Relaxed structures from a DFT study of these cases:
- an O dangling bond (backed by one Al) with F in place of the O near the interface of amorphous Al2O3 on monolayer WSe2
- an O dangling bond (backed by one Al) near the interface of amorphous Al2O3 on monolayer WSe2

They can include metastable forms and reference structures, such as a clean host or a free molecule. Learned potentials proposed many of the starting structures, and made any amorphous part.

A periodic cell (Al64FH7O99Se32W16), relaxed in r2SCAN+rVV10:
219
Lattice="13.1978 0 0 0 11.4296 0 0 0 19.3007" pbc="T T T"
Se 3.868 6.562 1.542
Se 5.524 9.448 1.539
Se 3.872 0.877 1.565
Se 7.185 0.885 1.573
Se 10.479 0.886 1.621
Se 2.205 3.721 1.578
Se 5.523 3.72 1.577
Se 8.829 3.743 1.607
Se 12.1 3.763 1.639
Se 0.55 6.582 1.593
Se 7.183 6.574 1.56
Se 10.468 6.611 1.622
Se 2.213 9.438 1.554
Se 8.833 9.452 1.572
Se 12.111 9.454 1.59
Se 0.574 0.861 1.653
W 3.863 2.777 3.246
W 2.228 5.627 3.235
W 5.521 5.635 3.229
W 0.57 8.496 3.242
W 3.874 8.473 3.197
W 7.165 8.489 3.212
W 2.252 11.333 3.244
W 5.524 11.352 3.224
W 0.574 2.8 3.28
W 7.174 2.779 3.256
W 10.466 2.793 3.291
W 8.816 5.646 3.267
W 12.107 5.65 3.29
W 10.47 8.508 3.269
W 8.813 11.35 3.254
W 12.116 11.339 3.284
Se 0.601 0.869 4.909
Se 3.886 0.868 4.911
Se 7.158 0.869 4.914
Se 10.458 0.868 4.939
Se 2.234 3.741 4.932
Se 5.514 3.736 4.91
Se 8.801 3.741 4.944
Se 0.589 6.59 4.912
Se 3.875 6.585 4.887
Se 7.152 6.604 4.904
Se 10.456 6.612 4.944
Se 2.253 9.415 4.883
Se 5.505 9.434 4.868
Se 8.787 9.434 4.896
Se 12.13 9.44 4.937
Se 12.121 3.743 4.963
H 1.472 7.79 7.052
H 1.742 11.21 7.153
H 9.577 6.251 7.439
O 12.368 0.595 7.677
H 7.475 8.5 7.731
O 6.994 9.345 7.785
O 9.733 10.273 7.76
O 1.512 10.55 7.82
O 1.431 2.209 7.904
O 9.487 5.438 7.942
Al 10.651 0.407 8.043
O 1.369 7.649 8.004
O 6.897 6.123 8.137
O 4.252 7.501 8.113
O 9.121 1.136 8.227
O 6.638 0.445 8.309
O 11.688 3.242 8.346
O 7.093 3.388 8.318
O 12.068 6.011 8.334
O 12.166 8.975 8.34
O 4.307 1.926 8.399
Al 12.999 2.173 8.448
Al 8.055 10.878 8.368
O 4.415 4.729 8.524
Al 5.35 8.93 8.491
O 4.248 10.294 8.607
Al 13.031 10.57 8.592
Al 5.396 3.289 8.696
Al 12.902 7.397 8.723
Al 10.952 4.749 8.831
Al 7.97 4.958 8.812
Al 5.391 6.299 8.889
Al 5.077 0.406 8.986
Al 2.766 7.325 9.049
Al 10.596 9.443 9.047
Al 2.634 2.002 9.077
Al 8.279 2.334 9.112
Al 2.475 10.271 9.372
O 9.34 3.7 9.534
O 11.379 11.027 9.642
O 5.965 8.012 9.828
O 2.329 5.841 9.861
O 9.788 8.202 9.884
O 2.727 0.471 10.022
O 0.75 10.075 10.03
O 8.377 10.471 10.107
O 13.178 1.723 10.22
Al 3.623 4.601 10.188
O 2.917 8.663 10.223
O 2.487 3.179 10.425
O 5.294 3.374 10.524
O 0.14 7.416 10.475
O 7.749 1.729 10.649
O 4.935 5.911 10.646
O 5.121 0.604 10.731
O 7.618 5.008 10.663
O 10.667 5.501 10.652
Al 11.971 0.709 11.14
Al 1.029 5.968 11.125
Al 8.54 8.947 11.122
Al 9.258 4.426 11.233
O 0.081 4.445 11.266
Al 10.71 7.245 11.288
Al 0.003 9.197 11.385
Al 8.574 0.268 11.451
Al 0.922 2.781 11.503
Al 5.77 7.646 11.505
Al 6.159 1.785 11.556
Al 6.035 4.736 11.582
Al 3.54 0.584 11.667
O 10.258 0.914 11.657
O 11.477 8.844 11.715
O 9.093 7.438 11.98
Al 3.012 8.645 12.016
O 6.912 8.916 12.034
O 10.466 3.46 12.151
Al 11.747 4.713 12.181
O 12.656 10.823 12.241
O 3.627 10.338 12.414
O 1.893 0.991 12.548
O 2.04 6.209 12.492
O 9.093 10.075 12.488
O 7.084 0.422 12.573
O 12.579 1.837 12.64
O 6.612 3.272 12.637
O 6.467 6.337 12.644
O 4.406 7.774 12.645
O 1.329 8.857 12.557
O 11.684 6.465 12.665
O 4.334 1.866 12.799
O 4.539 4.754 13.029
O 1.819 3.45 13.064
O 8.774 5.084 13.137
Al 10.848 9.988 13.078
Al 10.62 1.917 13.22
Al 8.128 6.723 13.175
Al 0.337 0.492 13.472
Al 7.387 9.632 13.618
Al 2.656 5.108 13.722
O 8.761 2.194 13.768
O 12.241 4.279 13.836
Al 5.032 6.452 13.815
Al 2.762 1.95 13.895
Al 5.219 3.194 13.916
Al 7.948 3.74 13.851
O 10.838 0.07 14.054
Al 3.977 10.37 14.144
Al 7.555 0.982 14.163
Al 11.832 7.061 14.3
Al 1.206 8.966 14.297
Al 0.512 3.554 14.373
O 7.926 8.016 14.362
O 11 8.686 14.387
O 5.606 9.945 14.638
O 0.522 10.548 14.713
O 3.597 6.187 14.844
O 7.965 10.844 14.798
O 3.355 0.451 14.876
O 6.176 1.795 14.932
O 0.972 1.862 14.854
O 6.595 4.292 14.863
O 2.907 9.094 14.852
O 11.021 2.316 14.979
O 3.697 3.19 14.951
O 1.432 4.906 15.046
O 0.24 7.642 14.953
Al 11.248 4.061 15.347
O 11.136 5.945 15.492
O 5.888 6.933 15.46
Al 10.674 0.653 15.734
O 9.515 4.154 16.046
Al 7.617 7.624 16.106
Al 10.599 8.948 16.135
O 12.833 3.605 16.257
O 8.966 1.21 16.367
Al 4.437 6.428 16.354
Al 5.798 10.133 16.419
O 9.452 7.708 16.547
Al 0.226 10.573 16.54
Al 8.271 10.901 16.55
O 12.282 0.531 16.557
Al 0.329 1.869 16.641
Al 6.67 4.701 16.564
O 9.968 10.488 16.559
Al 3.249 0.525 16.65
Al 6.122 1.756 16.707
Al 3.676 3.482 16.709
Al 0.931 4.805 16.736
Al 9.727 5.932 16.746
Al 3.063 8.96 16.67
Al 0.222 7.805 16.779
O 7.218 9.206 16.835
O 7.822 5.969 16.893
O 12.191 9.078 16.893
O 4.897 4.793 16.996
O 1.379 9.175 17.013
O 4.099 10.389 16.976
O 6.632 0.141 17.094
O 1.541 0.512 17.098
Al 8.983 2.807 17.057
O 4.376 1.869 17.163
O 7.185 3.101 17.279
O 2.091 3.629 17.335
O 3.798 7.613 17.37
O 0.445 6.274 17.481
O 10.541 5.519 18.222
F 10.126 2.626 18.296
H 11.476 5.745 18.271
O 12.934 2.324 18.387
H 11.968 2.504 18.413
H 13.132 1.669 19.086

A periodic cell (Al64FH7O99Se32W16), relaxed in r2SCAN+rVV10:
219
Lattice="13.1978 0 0 0 11.4296 0 0 0 19.3007" pbc="T T T"
Se 4.118 1.004 1.539
Se 7.436 1.013 1.535
Se 5.778 3.848 1.547
Se 4.125 6.69 1.518
Se 7.442 6.697 1.527
Se 2.465 9.575 1.531
Se 5.774 9.575 1.504
Se 9.089 9.574 1.535
Se 0.84 0.989 1.598
Se 10.736 1.004 1.59
Se 2.465 3.849 1.558
Se 9.08 3.872 1.575
Se 12.363 3.894 1.625
Se 0.814 6.714 1.573
Se 10.732 6.737 1.592
Se 12.371 9.585 1.564
W 2.494 0.038 3.224
W 5.777 0.05 3.188
W 9.064 0.044 3.214
W 4.123 2.904 3.219
W 7.427 2.906 3.224
W 2.49 5.754 3.214
W 5.78 5.761 3.2
W 9.076 5.771 3.235
W 0.83 8.63 3.22
W 4.128 8.605 3.169
W 7.418 8.614 3.175
W 10.725 8.633 3.239
W 12.382 0.045 3.251
W 0.836 2.909 3.255
W 10.713 2.913 3.256
W 12.367 5.784 3.268
Se 5.761 9.565 4.831
Se 0.847 0.993 4.901
Se 4.145 0.994 4.881
Se 7.411 0.992 4.879
Se 10.701 0.989 4.901
Se 2.491 3.861 4.907
Se 5.773 3.864 4.883
Se 9.056 3.863 4.911
Se 12.374 3.862 4.928
Se 0.851 6.722 4.881
Se 4.141 6.716 4.859
Se 7.411 6.732 4.872
Se 10.709 6.738 4.922
Se 2.51 9.548 4.863
Se 9.036 9.562 4.859
Se 12.382 9.573 4.907
H 1.369 7.489 7.04
H 1.699 11.104 7.112
H 9.515 6.232 7.441
O 12.323 0.559 7.684
H 7.421 8.465 7.749
O 6.941 9.311 7.799
O 9.681 10.256 7.774
O 1.458 10.499 7.824
O 1.371 2.214 7.918
O 9.424 5.416 7.94
O 1.293 7.588 8.006
Al 10.603 0.391 8.067
O 6.828 6.093 8.131
O 4.186 7.47 8.123
O 9.068 1.114 8.229
O 6.581 0.42 8.306
O 11.611 3.196 8.341
O 7.029 3.36 8.319
O 12.01 5.966 8.342
O 4.246 1.893 8.404
O 12.098 8.939 8.352
Al 8 10.854 8.37
Al 12.94 2.146 8.452
O 4.35 4.696 8.528
Al 5.292 8.895 8.501
O 4.193 10.261 8.617
Al 12.977 10.529 8.587
Al 5.333 3.258 8.699
Al 12.832 7.36 8.736
Al 10.884 4.71 8.829
Al 7.905 4.932 8.808
Al 5.325 6.265 8.891
Al 5.021 0.375 8.988
Al 2.573 1.973 9.083
Al 8.215 2.306 9.112
Al 2.695 7.288 9.052
Al 10.533 9.419 9.061
Al 2.416 10.238 9.375
O 9.275 3.676 9.532
O 11.321 11.003 9.653
O 5.907 7.973 9.835
O 2.267 5.806 9.875
O 9.718 8.176 9.89
O 2.661 0.439 10.025
O 0.687 10.043 10.033
O 8.309 10.445 10.112
O 13.111 1.7 10.228
Al 3.559 4.566 10.194
O 2.845 8.627 10.226
O 2.427 3.145 10.436
O 5.23 3.341 10.527
O 0.068 7.385 10.487
O 5.056 0.573 10.735
O 7.685 1.703 10.651
O 7.551 4.98 10.664
O 10.598 5.473 10.657
O 4.871 5.878 10.651
Al 11.907 0.681 11.147
Al 0.961 5.937 11.13
Al 8.465 8.918 11.125
Al 9.191 4.397 11.234
O 0.011 4.417 11.274
Al 10.637 7.216 11.295
Al 13.132 9.169 11.39
Al 8.506 0.239 11.458
Al 0.856 2.754 11.502
Al 5.698 7.609 11.51
Al 6.095 1.755 11.559
Al 5.971 4.704 11.583
Al 3.472 0.549 11.671
O 10.191 0.884 11.662
O 11.406 8.815 11.722
O 9.017 7.407 11.983
Al 2.937 8.606 12.019
O 6.837 8.883 12.038
O 10.397 3.431 12.153
Al 11.675 4.685 12.188
O 12.588 10.793 12.246
O 3.558 10.3 12.414
O 1.965 6.18 12.501
O 9.02 10.043 12.492
O 7.016 0.397 12.577
O 1.824 0.949 12.556
O 6.539 3.244 12.642
O 4.332 7.737 12.65
O 1.256 8.825 12.565
O 12.51 1.807 12.652
O 6.393 6.3 12.652
O 11.604 6.434 12.677
O 4.261 1.834 12.804
O 4.458 4.719 13.034
O 1.746 3.413 13.064
O 8.701 5.052 13.144
Al 10.773 9.955 13.084
Al 10.547 1.887 13.223
Al 8.055 6.69 13.179
Al 0.267 0.457 13.479
Al 7.309 9.595 13.623
Al 2.585 5.07 13.719
O 8.687 2.166 13.768
O 12.166 4.251 13.846
Al 4.955 6.416 13.82
Al 2.69 1.91 13.899
Al 5.141 3.159 13.92
Al 7.871 3.71 13.857
O 10.762 0.037 14.059
Al 3.902 10.328 14.145
Al 7.487 0.951 14.172
Al 11.752 7.028 14.312
Al 1.127 8.931 14.305
Al 0.435 3.509 14.367
O 7.845 7.979 14.368
O 10.92 8.652 14.396
O 5.53 9.903 14.641
O 0.44 10.511 14.723
O 3.517 6.152 14.846
O 7.886 10.806 14.801
O 3.288 0.411 14.876
O 0.901 1.827 14.862
O 6.1 1.761 14.935
O 6.514 4.259 14.868
O 2.828 9.058 14.86
O 10.944 2.285 14.983
O 3.615 3.152 14.96
O 1.363 4.859 15.044
O 0.162 7.605 14.964
Al 11.172 4.028 15.355
O 11.061 5.912 15.51
O 5.806 6.895 15.471
Al 10.598 0.621 15.736
O 9.434 4.122 16.049
Al 7.535 7.588 16.112
Al 10.517 8.915 16.145
O 8.877 1.176 16.349
O 12.753 3.571 16.27
Al 4.35 6.39 16.358
Al 5.721 10.095 16.422
Al 3.175 0.478 16.649
O 12.205 0.506 16.564
Al 6.578 4.667 16.571
O 9.37 7.673 16.553
Al 0.149 10.543 16.554
O 9.889 10.458 16.567
Al 8.191 10.866 16.552
Al 6.038 1.721 16.709
Al 0.265 1.829 16.659
Al 3.575 3.436 16.719
Al 0.845 4.777 16.718
Al 2.982 8.921 16.679
Al 9.639 5.896 16.755
Al 0.141 7.771 16.79
O 7.141 9.171 16.84
O 7.735 5.932 16.9
O 12.11 9.043 16.904
Al 8.896 2.769 17.047
O 4.798 4.75 17.001
O 1.298 9.138 17.024
O 4.024 10.345 16.982
O 6.55 0.107 17.096
O 1.471 0.464 17.087
O 4.289 1.83 17.168
O 7.101 3.066 17.281
O 1.97 3.56 17.346
O 3.705 7.567 17.377
O 0.367 6.235 17.485
O 10.432 5.484 18.245
F 10.048 2.559 18.276
H 11.366 5.714 18.293
O 12.799 2.148 18.429
H 11.824 2.287 18.418
H 13.166 2.895 18.927

A periodic cell (Al64FH7O99Se32W16), relaxed in r2SCAN+rVV10:
219
Lattice="13.1978 0 0 0 11.4296 0 0 0 19.3007" pbc="T T T"
Se 3.926 6.223 1.539
Se 7.235 6.228 1.547
Se 2.272 9.094 1.548
Se 5.578 9.098 1.537
Se 0.633 0.522 1.585
Se 3.929 0.527 1.556
Se 7.235 0.531 1.567
Se 10.533 0.541 1.589
Se 2.272 3.381 1.57
Se 5.58 3.373 1.568
Se 8.874 3.374 1.597
Se 12.15 3.42 1.65
Se 0.619 6.233 1.575
Se 10.539 6.245 1.593
Se 8.882 9.107 1.55
Se 12.18 9.11 1.565
W 3.925 2.429 3.233
W 2.283 5.288 3.23
W 5.579 5.288 3.221
W 8.871 5.29 3.243
W 0.628 8.14 3.227
W 3.931 8.128 3.199
W 7.227 8.14 3.206
W 10.527 8.16 3.23
W 2.29 10.999 3.226
W 5.579 11 3.22
W 8.874 11 3.237
W 12.185 11.004 3.247
W 0.636 2.437 3.255
W 7.225 2.428 3.251
W 10.515 2.439 3.276
W 12.183 5.31 3.28
Se 0.649 0.527 4.891
Se 3.936 0.524 4.899
Se 7.221 0.514 4.904
Se 10.521 0.522 4.91
Se 2.289 3.392 4.913
Se 5.569 3.389 4.904
Se 8.86 3.395 4.933
Se 12.184 3.391 4.94
Se 0.649 6.245 4.919
Se 3.935 6.239 4.888
Se 7.218 6.248 4.891
Se 10.516 6.265 4.909
Se 2.297 9.082 4.873
Se 5.566 9.083 4.866
Se 8.863 9.084 4.885
Se 12.181 9.096 4.902
H 1.755 11.223 7.115
H 1.454 8.236 7.155
H 9.572 6.349 7.472
O 12.368 0.694 7.669
H 7.475 8.613 7.725
O 6.995 9.459 7.773
O 9.725 10.378 7.753
O 1.515 10.587 7.802
O 1.426 2.296 7.887
O 9.48 5.526 7.957
O 1.353 7.728 7.974
Al 10.652 0.508 8.056
O 6.906 6.242 8.141
O 4.256 7.61 8.087
O 9.13 1.252 8.23
O 6.64 0.557 8.292
O 7.103 3.499 8.333
O 12.049 6.11 8.347
O 12.169 9.078 8.322
O 4.312 2.039 8.382
Al 12.996 2.277 8.44
O 11.681 3.344 8.352
Al 8.054 10.991 8.368
O 4.425 4.844 8.512
Al 5.349 9.04 8.475
O 4.25 10.405 8.593
Al 13.032 10.671 8.593
Al 5.403 3.401 8.701
Al 12.892 7.495 8.723
Al 7.965 5.072 8.839
Al 10.94 4.844 8.864
Al 5.396 6.413 8.89
Al 5.082 0.519 8.976
Al 2.765 7.425 9.013
Al 10.598 9.545 9.028
Al 2.638 2.112 9.056
Al 8.291 2.447 9.133
Al 2.48 10.373 9.369
O 9.344 3.808 9.578
O 11.385 11.122 9.636
O 2.322 5.95 9.833
O 5.957 8.127 9.817
O 9.819 8.316 9.899
O 2.729 0.578 10
O 0.751 10.176 10.027
O 8.384 10.581 10.106
O 13.179 1.829 10.211
Al 3.635 4.714 10.182
O 2.912 8.761 10.198
O 2.482 3.293 10.397
O 5.279 3.494 10.521
O 0.104 7.518 10.484
O 4.938 6.024 10.645
O 5.13 0.718 10.717
O 7.742 1.824 10.654
O 7.611 5.133 10.67
O 10.665 5.61 10.682
Al 11.983 0.816 11.143
Al 1.03 6.075 11.105
Al 8.542 9.064 11.124
Al 9.231 4.539 11.292
O 0.076 4.557 11.256
Al 10.716 7.36 11.315
Al 13.194 9.318 11.4
Al 8.573 0.382 11.455
Al 0.927 2.892 11.479
Al 5.766 7.757 11.494
Al 3.551 0.689 11.647
Al 6.149 1.907 11.578
Al 6.046 4.831 11.611
O 10.27 1.014 11.651
O 11.48 8.956 11.784
O 9.088 7.562 11.977
Al 3.002 8.751 11.99
O 6.911 9.028 12.025
O 10.471 3.574 12.184
Al 11.742 4.831 12.173
O 12.689 10.947 12.226
O 3.624 10.439 12.386
O 1.916 1.095 12.533
O 2.046 6.304 12.467
O 9.084 10.19 12.501
O 7.077 0.494 12.58
O 12.6 1.953 12.642
O 6.626 3.373 12.644
O 6.451 6.464 12.646
O 4.394 7.895 12.626
O 1.327 8.949 12.556
O 11.644 6.568 12.715
O 4.359 1.967 12.779
O 1.84 3.551 13.03
O 4.537 4.874 13.025
O 8.762 5.223 13.119
Al 10.814 10.075 13.134
Al 10.61 2.003 13.216
Al 8.106 6.857 13.161
Al 0.366 0.596 13.457
Al 7.379 9.802 13.596
O 8.781 2.282 13.725
Al 2.674 5.201 13.691
O 12.273 4.413 13.828
Al 5.006 6.589 13.8
Al 2.808 2.057 13.865
Al 5.282 3.327 13.919
O 10.835 0.168 14.083
Al 7.553 1.122 14.147
Al 8.161 3.903 14.101
Al 3.983 10.468 14.116
Al 0.534 3.64 14.326
Al 11.797 7.156 14.35
Al 1.204 9.056 14.297
O 7.935 8.159 14.355
O 10.948 8.768 14.451
O 5.622 10.08 14.608
O 0.521 10.642 14.7
O 3.389 0.558 14.845
O 0.998 1.967 14.833
O 3.569 6.301 14.824
O 2.91 9.202 14.846
O 7.966 10.991 14.818
O 3.715 3.299 14.932
O 6.59 4.409 14.864
O 6.192 1.917 14.953
O 11.051 2.417 14.966
O 1.448 4.984 15.018
O 0.213 7.743 14.965
Al 11.271 4.143 15.284
O 5.813 7.144 15.42
O 9.315 4.209 15.639
O 11.101 5.994 15.571
Al 10.677 0.795 15.772
Al 7.538 7.783 16.064
Al 10.571 9.061 16.202
O 12.828 3.706 16.264
Al 4.401 6.562 16.331
O 8.964 1.411 16.403
Al 5.821 10.279 16.389
Al 0.245 10.687 16.531
Al 3.293 0.633 16.616
O 12.31 0.647 16.555
Al 0.379 1.954 16.61
Al 6.617 4.788 16.565
Al 9.549 5.983 16.585
O 9.453 7.773 16.624
O 9.958 10.623 16.6
Al 8.282 11.107 16.563
Al 6.167 1.898 16.726
Al 3.663 3.587 16.688
Al 0.929 4.918 16.692
O 7.72 6.114 16.749
Al 3.07 9.078 16.666
Al 0.225 7.919 16.795
O 7.212 9.338 16.839
O 12.185 9.183 16.92
O 1.59 0.592 17.034
O 4.86 4.922 16.982
O 1.381 9.286 17.005
O 4.125 10.495 16.957
O 6.636 0.275 17.119
Al 9.093 3.072 17.124
O 4.395 1.993 17.155
O 7.212 3.253 17.314
O 2.068 3.721 17.33
O 3.753 7.71 17.381
O 0.479 6.38 17.462
O 9.671 4.806 17.94
F 10.475 2.499 18.06
O 13.122 2.245 18.416
H 12.156 2.441 18.46
H 10.218 4.814 18.728
H 0.42 2.951 18.854

A periodic cell (Al64FH7O99Se32W16), relaxed in HSE06+D3(BJ):
219
Lattice="13.1978 0 0 0 11.4296 0 0 0 19.3007" pbc="T T T"
Se 0.598 0.499 1.622
Se 3.895 0.503 1.599
Se 7.198 0.506 1.611
Se 10.495 0.515 1.63
Se 5.546 3.35 1.61
Se 2.239 3.357 1.61
Se 8.838 3.35 1.635
Se 0.584 6.208 1.611
Se 3.892 6.201 1.583
Se 7.197 6.206 1.593
Se 10.501 6.216 1.631
Se 2.238 9.07 1.592
Se 5.543 9.075 1.585
Se 8.843 9.083 1.594
Se 12.143 9.086 1.603
Se 12.119 3.388 1.679
W 3.895 8.105 3.232
W 7.192 8.116 3.239
W 0.601 2.412 3.278
W 3.89 2.405 3.261
W 7.19 2.404 3.278
W 10.482 2.414 3.298
W 2.247 5.264 3.255
W 5.542 5.263 3.251
W 8.834 5.264 3.27
W 12.148 5.281 3.299
W 0.591 8.115 3.252
W 10.491 8.135 3.253
W 2.254 10.975 3.253
W 5.543 10.977 3.252
W 8.839 10.976 3.267
W 12.149 10.979 3.272
Se 0.613 0.503 4.902
Se 3.899 0.5 4.912
Se 7.186 0.492 4.919
Se 10.489 0.499 4.922
Se 2.253 3.368 4.924
Se 5.534 3.364 4.918
Se 8.827 3.369 4.944
Se 12.149 3.365 4.946
Se 0.611 6.22 4.926
Se 3.897 6.213 4.903
Se 7.182 6.223 4.906
Se 10.482 6.24 4.916
Se 2.257 9.057 4.886
Se 5.531 9.06 4.885
Se 8.831 9.059 4.9
Se 12.144 9.07 4.91
H 1.743 11.236 7.126
H 1.466 8.21 7.153
H 9.57 6.334 7.474
O 12.363 0.707 7.687
H 7.469 8.623 7.739
O 6.991 9.464 7.789
O 9.729 10.378 7.768
O 1.512 10.602 7.812
O 1.427 2.299 7.903
O 9.482 5.521 7.968
O 1.361 7.726 7.981
Al 10.654 0.501 8.068
O 4.26 7.608 8.09
O 9.139 1.251 8.239
O 6.912 6.231 8.156
O 6.647 0.554 8.306
O 7.11 3.493 8.343
O 12.18 9.091 8.333
O 4.321 2.043 8.386
O 11.708 3.375 8.367
O 12.039 6.141 8.354
Al 8.059 10.995 8.385
Al 12.999 2.288 8.454
O 4.434 4.842 8.513
Al 5.344 9.04 8.48
O 4.255 10.41 8.595
Al 13.034 10.685 8.607
Al 5.411 3.403 8.709
Al 12.901 7.509 8.732
Al 7.97 5.063 8.85
Al 10.951 4.862 8.869
Al 5.402 6.412 8.895
Al 5.086 0.522 8.979
Al 2.773 7.43 9.02
Al 10.609 9.551 9.04
Al 2.647 2.119 9.059
Al 8.3 2.447 9.14
Al 2.485 10.383 9.367
O 9.348 3.809 9.587
O 11.393 11.126 9.644
O 2.337 5.954 9.837
O 5.947 8.124 9.814
O 9.84 8.325 9.914
O 2.745 0.584 9.997
O 0.76 10.188 10.032
O 8.407 10.58 10.112
O 13.184 1.836 10.219
Al 3.647 4.716 10.179
O 2.918 8.773 10.193
O 2.492 3.3 10.394
O 5.285 3.494 10.52
O 0.124 7.521 10.486
O 4.947 6.016 10.642
O 5.138 0.723 10.719
O 7.754 1.816 10.655
O 7.619 5.128 10.674
O 10.674 5.613 10.686
Al 1.045 6.075 11.107
Al 8.571 9.068 11.131
Al 11.996 0.823 11.154
Al 9.24 4.547 11.294
O 0.088 4.561 11.256
Al 10.731 7.363 11.321
Al 0.01 9.322 11.399
Al 8.59 0.383 11.456
Al 0.939 2.899 11.476
Al 5.778 7.759 11.487
Al 3.562 0.7 11.642
O 10.282 1.022 11.65
Al 6.165 1.903 11.572
Al 6.053 4.826 11.605
O 11.501 8.955 11.79
O 9.105 7.564 11.978
Al 3.018 8.771 11.981
O 6.934 9.024 12.009
O 10.478 3.584 12.189
Al 11.753 4.832 12.169
O 12.698 10.95 12.227
O 3.633 10.452 12.377
O 1.924 1.103 12.521
O 2.059 6.289 12.465
O 1.345 8.951 12.545
O 9.103 10.195 12.498
O 7.094 0.489 12.571
O 12.607 1.953 12.638
O 6.633 3.365 12.632
O 6.455 6.468 12.631
O 4.403 7.901 12.606
O 11.656 6.567 12.71
O 4.365 1.968 12.771
O 1.849 3.548 13.023
O 4.554 4.871 13.013
O 8.757 5.228 13.107
Al 8.104 6.862 13.143
Al 10.833 10.083 13.127
Al 10.619 2.009 13.21
Al 0.379 0.606 13.447
Al 7.387 9.807 13.577
O 8.79 2.285 13.709
Al 2.688 5.192 13.682
Al 2.816 2.063 13.847
O 12.288 4.409 13.818
Al 5.009 6.585 13.775
Al 5.292 3.323 13.901
O 10.844 0.175 14.071
Al 7.565 1.127 14.133
Al 8.169 3.902 14.082
Al 3.99 10.481 14.102
Al 0.547 3.639 14.319
Al 11.803 7.166 14.336
O 7.937 8.163 14.332
Al 1.215 9.065 14.282
O 10.96 8.776 14.44
O 5.627 10.092 14.581
O 0.534 10.649 14.681
O 3.393 0.566 14.826
O 1.005 1.966 14.818
O 6.602 4.4 14.841
O 3.582 6.298 14.803
O 2.92 9.212 14.82
O 7.968 10.994 14.799
O 6.203 1.917 14.932
O 3.726 3.302 14.912
O 0.218 7.755 14.941
O 11.057 2.421 14.959
O 1.464 4.978 15.005
Al 11.284 4.147 15.265
O 5.825 7.136 15.389
O 11.105 5.995 15.543
O 9.326 4.21 15.618
Al 10.682 0.796 15.753
Al 7.543 7.788 16.035
O 12.847 3.704 16.243
Al 10.581 9.063 16.187
Al 4.418 6.564 16.303
O 8.972 1.411 16.371
Al 5.834 10.292 16.355
O 12.317 0.643 16.531
Al 6.63 4.79 16.535
Al 9.553 5.983 16.55
Al 0.256 10.69 16.503
Al 8.291 11.112 16.536
Al 3.298 0.642 16.591
Al 0.378 1.95 16.591
O 9.462 7.773 16.596
Al 3.084 9.086 16.634
O 9.962 10.624 16.581
Al 6.177 1.902 16.699
Al 3.677 3.594 16.664
Al 0.946 4.918 16.676
O 7.728 6.12 16.718
Al 0.237 7.923 16.766
O 7.213 9.341 16.81
O 12.197 9.185 16.902
O 4.136 10.505 16.922
O 1.596 0.599 17.014
O 4.876 4.926 16.955
O 1.393 9.289 16.969
O 6.648 0.281 17.096
O 4.405 1.997 17.128
Al 9.1 3.071 17.099
O 7.221 3.255 17.287
O 2.094 3.74 17.319
O 3.773 7.722 17.339
O 0.495 6.386 17.427
O 9.698 4.804 17.892
F 10.431 2.478 18.078
O 13.104 2.24 18.401
H 12.141 2.424 18.453
H 10.092 4.893 18.759
H 0.396 2.929 18.864
